First-principles data

NiGa₂Se₄ [P4̄2m]
functional: DFT (PBEsol)
formation energy: -0.39 eV per atom